Simulation summary

Crystal  Symmetry  Case  Functional  Result  experiment
AgCs2I5  Fmmm  -  r2SCAN+rVV10 shifted to the HSE06 gap  refractive index at long wavelengths 2.51; electronic permittivity 6.30; birefringence at long wavelengths 1.642; birefringence at 589 nm 1.227; onset of direct absorption at 1 per μm 1.79 eV; calculated onset above band gap 0.04 eV  -
Ti4AgSe8  F-43m  -  r²SCAN  field gradient Vzz (Ag) 0.24 ×10²¹ V/m²; field gradient's asymmetry (Ag) 0.00; field gradient Vzz (Ti) 1.50 ×10²¹ V/m²; field gradient's asymmetry (Ti) 0.43; quadrupole coupling size (Ti) 8.96 MHz; highest NQR line (Ti) 1.88 MHz  -
AlCa3N3  P63/m  -  r²SCAN  volume 16.0 Å³/atom  -
Al11RhY  C2/m  -  r²SCAN  shear modulus 42.9 GPa; Young's modulus 112 GPa; Poisson ratio 0.31; density 3.75 g/cm³; hydrostatic bulk modulus 98.0 GPa; universal anisotropy index 0.53  -
MoRbO2F3  Imma  -  r²SCAN  electron effective mass 4.20 m_e  -
Au3AgZr4  P4mm  -  r²SCAN  mean interband ε2 from 800 to 2500 nm 20  -
Sn2TeS  Pmc21  -  r2SCAN+rVV10 shifted to the HSE06 gap  calculated onset above band gap 0.93 eV; onset of direct absorption at 10 per μm 1.55 eV; direct absorption at 589 nm 54 per μm; efficiency of an ideal solar cell 0.5 μm thick by direct absorption 6.6 %  -
AlCo2Zr6  Immm  -  r²SCAN  mean Bader basin volume (Zr) 18.5 Å³; mean Bader basin volume (Co) 20.2 Å³; mean Bader basin volume (Al) 25.5 Å³  -
Pb2OF2  P42/nmc  -  r²SCAN  bulk over shear modulus 1.82; longitudinal sound speed 2.67 km/s; transverse sound speed 1.51 km/s; mean sound speed 1.68 km/s; Debye temperature 186 K; minimum lattice thermal conductivity 0.44 W/(m K)  -
GeSb3  R-3m  -  r2SCAN+rVV10  bulk modulus 38 GPa  -
Fe3P4O14  P1  -  r2SCAN+U  formation energy -2.18 eV/atom  -
BaNbSbO6  P-31c  -  r²SCAN  field gradient Vzz (O) 5.87 ×10²¹ V/m²; field gradient's asymmetry (O) 0.30; quadrupole coupling size (O) 3.63 MHz; highest NQR line (O) 1.07 MHz  -
In2Pd2Y3  Cmmm  -  r²SCAN  mean Bader basin volume (Y) 17.0 Å³; mean Bader basin volume (Pd) 23.9 Å³; mean Bader basin volume (In) 33.7 Å³  -
PbO  Pnma  -  r2SCAN+rVV10  bulk modulus 27 GPa  PbO (massicot, Pbcm): bulk modulus = 22.7 GPa (single crystal, isothermal, single-crystal XRD compression)
PtRu2Hf3  P4/mmm  -  r²SCAN  plasma frequency 5.00 eV; rms Fermi velocity 5.30 ×10⁵ m/s; resistivity times mean free path 11.2 ×10⁻¹⁶ Ω m²; lowest plasma frequency 4.58 eV; highest plasma frequency 5.76 eV; resistivity times mean free path along best axis 8.37 ×10⁻¹⁶ Ω m²  -
K8Br5Cl3  R-3m  -  HSE  calculated least direct gap 5.82 eV; calculated band gap with spin-orbit coupling 5.65 eV; calculated least direct gap with spin-orbit coupling 5.65 eV  -
CoMoO4Cl  P4/nmm  -  r2SCAN+U+rVV10  electron effective mass 6.70 m_e  -
AlIn3Sc2  Cmmm  -  r²SCAN  mean Bader basin volume (Sc) 13.0 Å³; mean Bader basin volume (In) 27.1 Å³; mean Bader basin volume (Al) 20.9 Å³  -
Fe4HfB  P6/mmm  -  r²SCAN  colour CIELAB (L*) 81; colour CIELAB (a*) -1; colour CIELAB (b*) 5; colour CIELAB (C*) 5  -
Au3Mg  P63/mmc  -  r²SCAN  colour CIELAB (L*) 91; colour CIELAB (a*) -2; colour CIELAB (b*) 19; colour CIELAB (C*) 19  -
Li3Sc(BO3)2  P21/c  -  r²SCAN  gap slope with pressure 33.7 meV/GPa; calculated gap slope with log volume -3.30 eV; calculated least direct gap slope with log volume -2.91 eV; hydrostatic bulk modulus 98.1 GPa  -
La3Cu4Al4  I-43m  -  r²SCAN  plasma frequency 2.18 eV; rms Fermi velocity 2.53 ×10⁵ m/s; resistivity times mean free path 27.9 ×10⁻¹⁶ Ω m²  -
NiS3O9  Cc  -  r2SCAN+U  bulk over shear modulus 1.99; longitudinal sound speed 4.30 km/s; transverse sound speed 2.36 km/s; mean sound speed 2.63 km/s; Debye temperature 325 K; minimum lattice thermal conductivity 0.87 W/(m K)  -
InBeRbI4  P21/m  -  r2SCAN+rVV10  calculated least direct gap 2.98 eV; calculated band gap with spin-orbit coupling 2.83 eV  -
RhNi3Fe  Cmcm  -  r²SCAN  magnetisation 1.22 T; spin polarisation at Fermi level -65 %  -
Cr2YSi2C  P4/mmm  -  r²SCAN  electrons per atom (filled shells, Y 4d) 2.2; band centre from the Fermi level (filled shells, Y 4d) -3.46 eV; electrons per atom (filled shells, Cr 3d) 5.2; band centre from the Fermi level (filled shells, Cr 3d) -2.64 eV; electrons per atom (filled shells, Si 3p) 2.9; band centre from the Fermi level (filled shells, Si 3p) -3.76 eV  -
MnK2Br4Cl2  I4/mmm  -  r2SCAN+U+rVV10  electron density of states mass 0.86 m_e; effective density of conduction states at 300 K 2e+19 per cm³; distance to the next conduction band of its spin 0.30 eV; hole mass 1.0 m_e; hole density of states mass 2.2 m_e; effective density of valence states at 300 K 8.2e+19 per cm³  -
KFe(HSO4)(SO4)·2H2O  P1  -  r2SCAN+U  electron density of states mass 17 m_e; effective density of conduction states at 300 K 1.8e+21 per cm³; distance to the next conduction band of its spin 0.13 eV; distance to the conduction bottom of the other spin 0.51 eV; hole mass 30 m_e; hole density of states mass 12 m_e  -
α-ZrNI  Pmmn  -  r2SCAN+rVV10  electron mass (along b) 0.31 m_e; electron mass (along a) 0.32 m_e  -
PdLaSb  P63mc  -  r2SCAN+rVV10  elastic constant (C11) 162 GPa; elastic constant (C12) 97.4 GPa; elastic constant (C13) 51.3 GPa; elastic constant (C33) 98.8 GPa; elastic constant (C44) 40.1 GPa  -
IrRhBa2N2  Pmmm  -  r²SCAN  nearest neighbours (Ir–N) 1.88 Å; nearest neighbours (Rh–N) 1.91 Å; nearest neighbours (Ba–N) 2.85 Å  -
IrPt3Te8  C2/m  193Ir nuclear gamma resonance (NGR) spectrum  r2SCAN+rVV10  isomer shift against Ir metal (Ir) -0.59 mm/s  -